We ran BEEF-vdW on a two-dimensional (2D) nanosheet of indium(III) bromide (InBr3) [C2/m, no. 12] (3 layers thick) and found that its cleavage energy is 0.2 J m-2.
We ran rev-vdW-DF2 on a sheet of Ge2O3 [R-3] (2 layers) and found that its cleavage energy is 0.2 J m-2.
We ran MACE-MPA-0+D3(BJ) (machine-learned potential) on a sheet of AsSe2 [C2/m] (3 layers) and found that its cleavage energy is 0.4 J m-2.
When a two-dimensional (2D) nanosheet of ordered MoS0.5Se1.5 [Pmc21, no. 26] (2 layers thick) is calculated with MACE-MPA-0+D3(BJ) (machine-learned potential), the cleavage energy is 0.5 J m-2.
We ran r²SCAN+rVV10 on a sheet of VOBr2 [Immm] (2 layers) and found that its cleavage energy is 0.3 J m-2.
We ran r²SCAN+D3(BJ) on a two-dimensional (2D) nanosheet of Ti2Te2P [R-3m, no. 166] (1-layer) and found that its cleavage energy is 0.4 J m-2.
We ran rVV10 on a sheet of V2MoTe6 [C2/m] (2 layers) and found that its cleavage energy is 0.5 J m-2.
We ran HSE06+D3 on a two-dimensional (2D) nanosheet of CoAsO4 [C2/m, no. 12] (2 layers thick) and found that its cleavage energy is 0.3 J m-2.
When a two-dimensional (2D) nanosheet of GeBiTe3 [P21/m, no. 11] (1-layer) is calculated with rVV10, the cleavage energy is 0.5 J m-2.
We ran r²SCAN+D3(BJ) on a two-dimensional (2D) nanosheet of NbSe2I2 [C2/m, no. 12] (2 layers thick) and found that its cleavage energy is 0.2 J m-2.
When a two-dimensional (2D) nanosheet of SbSeCl [R-3m, no. 166] (5 layers thick) is calculated with r²SCAN+D3(BJ), the cleavage energy is 0.3 J m-2.
When a two-dimensional (2D) nanosheet of SnSSe [P2/m, no. 10] (2 layers thick) is calculated with PET-OMat-S+D3(BJ) (machine-learned potential), the cleavage energy is 0.3 J m-2.